First-principles data

the product complex of the gas-phase ligand exchange IrCl3 + Al(C2H5)3 → Ir(C2H5)Cl2 + Al(C2H5)2Cl (triplet) was studied in ωB97X-D3(BJ), where its length of the Ir–Cl bond that is cleaved in the reaction equals 2.45 Å, its Mayer bond order for the iridium–chlorine bond that undergoes cleavage in the reaction equals 0.45, its length of the Al–C bond that is cleaved in the reaction equals 4.91 Å, its Mayer bond order for the aluminum–carbon bond that undergoes cleavage in the reaction equals 0.00, its Ir–C separation for the bond created by the reaction equals 2.03 Å and its Mayer bond order of the Ir–C bond formed in the reaction equals 1.00.
Within PBE0-D3(BJ), gaseous [IrCl(cod)]2 (cod: 1,5-cyclooctadiene) is found to have a coordination bond length Ir-Cl, central atom to ligand of 2.387 Å, a shortest Ir-C bond length (center to ligand) of 2.081 Å, a d_max(Ir-C), center to ligand of 2.094 Å and a spacing between the two central atoms of 2.929 Å.